DFT results

[HSE06] I2 K1 O4 Sb3 (space group P1): computed band gap = 2.86 eV
[GW (G0W0@r2SCAN)] Be1 Na1 P1 (space group P4/nmm), start: r²SCAN: computed band gap = 2.71 eV
[r2SCAN+rVV10] type-I clathrate Ge19Sb4I4: computed band gap = 1.36 eV; vs experiment: Ge19Sb4I4 (phase not stated): band gap 1.16 eV (298 K)
[r2SCAN] Ba1 Hg2 Pb2 (space group I4/mmm): computed band gap = 0.00 eV
[r2SCAN+U] Fe1 Li1 Ni2 O4 (space group P4/mmm): computed band gap = 1.60 eV
[r2SCAN] H4 Li3 Pt1 (space group P-3m1): computed band gap = 0.00 eV
[r2SCAN] B2 Li1 Na1 O4 (space group R3): computed band gap = 5.31 eV
[r2SCAN] F6 Ge1 Hg1 (space group R-3): computed band gap = 3.44 eV
[HSE06] Na1 S2 Sc1 (space group R-3m): computed band gap = 2.74 eV
[DD-r2SCANH with spin-orbit coupling] BaSrS2 (space group R-3m): computed band gap = 3.96 eV
[r2SCAN+rVV10] Br7 Cs1 Ga1 Sb1 (space group Pnma): computed band gap = 3.08 eV
[r2SCAN] K1 Nb3 S6 (space group P6_322): computed band gap = 0.00 eV
[r2SCAN] Ca1 Ge1 Se2 (space group P2_1/m): computed band gap = 0.51 eV
[HSE06] Cd1 O4 Sn1 Sr1 (space group P2/m): computed band gap = 3.15 eV
[HSE06] copper(I) tetracyanoborate (space group P-43m): computed band gap = 4.83 eV
[DD-r2SCANH] F6 Mg1 (space group I4/mmm): computed band gap = 9.30 eV